SevenNet-0 (machine-learned potential) run on monoclinic ordered GeS0.5Se1.5 (space group #5) finished: modulus of rigidity (Hill average) = 8.21 GPa, E_VRH = 20.78 GPa